Computed values

We ran DFT-r2SCAN on BaO3 (Aea2) and found that its formation energy from the elements is -1.5 eV atom⁻¹. We ran LAK on NaGaAs (C2/m, monoclinic) (remark: doubtful: it includes the strain energy of another functional's geometry) and found that its formation energy from the elements is -0.5 eV atom⁻¹. When Ag7Cu (P4/mmm, tetragonal) is calculated with DFT-PBEsol, the formation energy from the elements is 0.0 eV atom⁻¹. When NbW2Si6 (I4/mmm) is calculated with TM (remark: doubtful: it includes the strain energy of another functional's geometry), the formation energy from the elements is -0.6 eV atom⁻¹. We ran GAM on Si2Ge (P4_32_12, tetragonal) and found that its formation energy from the elements is 0.3 eV atom⁻¹. We ran DFT-r2SCAN on ZrTi2WC4 (C2/m, monoclinic) and found that its formation energy from the elements is -0.8 eV atom⁻¹. We ran DFT (LDA) on Ba3Ag3Al2CdGe6 (F222, orthorhombic) (remark: doubtful: it includes the strain energy of another functional's geometry) and found that its formation energy from the elements is -0.4 eV atom⁻¹. When Hf6PtP2 (P-62m, hexagonal) is calculated with MACE-MPA-0 (machine-learned potential), the formation energy from the elements is -0.9 eV atom⁻¹. When AgHg2InSe4 (Ama2, orthorhombic) is calculated with PET-OMat-S (machine-learned potential), the formation energy from the elements is -0.3 eV atom⁻¹. We ran DFT-PBEsol on Hf3C2O (C2/m, monoclinic) and found that its formation energy from the elements is -1.6 eV atom⁻¹. We ran DFT-HSE06 on MgZn2SSe2 (P3m1, trigonal) and found that its formation energy from the elements is -1.1 eV atom⁻¹. When Mg9Si5 (P63/m) is calculated with optPBE-vdW, the formation energy from the elements is -0.1 eV atom⁻¹.